Computed values

Calculations on KHS (P21/m) with r²SCAN+rVV10 yield a ΔEf of -0.92 eV per atom. In the lab, KHS (R-3m) shows a formation enthalpy of -264.3 kJ/mol (298.15 K).
Calculations on KB5C (Pm) with r²SCAN yield a ΔEf of -0.19 eV per atom.
Calculations on GaLiPo2 (Pna21) with r²SCAN+rVV10 yield a ΔEf of -0.48 eV per atom.
Calculations on PbIO3F (Pm) with r²SCAN yield a ΔEf of -1.04 eV per atom.
With r²SCAN+rVV10, we obtain for CoK6Se4 (P63mc) a ΔEf of -1.16 eV per atom.
Calculations on RhS2 (Pa-3) with r²SCAN yield a ΔEf of -0.48 eV per atom.
Calculations on BeZn2Te3 (Cc) with HSE06 yield a ΔEf of -0.57 eV per atom.
With r²SCAN, we obtain for SrPb(CN2)2 (R-3m) a ΔEf of -0.45 eV per atom.